Calculated properties

Within DFT-r2SCAN, the vacancy-aluminum pair (V_C–Al_Si) in 4H-silicon carbide (4H host, complex of charge -1 spanning the C site (4 Si atoms 1.88–1.90 Å away) and the Si site (4 C atoms 1.88–1.89 Å away)) (remark: such values missed their lab check; the ground state's spin is unsure; the frozen core may make Si's shifts 10 to 20% too large) is found to have an initial-state shift in Si 2p core-electron binding energy (ΔCEBE) from its perfect-crystal value, for a single atom 2.2 Å from the defect center of -1.03 eV, a Si 2p binding-energy shift from the defect-free crystal in the initial-state approximation (average of 2 atoms 2.3 Å from the defect center) of -0.11 eV, a Si 2p BE(defective) − BE(pristine), initial state only, 2-atom mean for the lower-valued of 2 kinds of site at 3.2 Å from the defect centre of -0.54 eV and an initial-state ΔEB(Si 2p) w.r.t. perfect crystal (avg. of 2 atoms at r = 3.2 Å from defect center, higher-valued of 2 site types at this r) of -0.48 eV.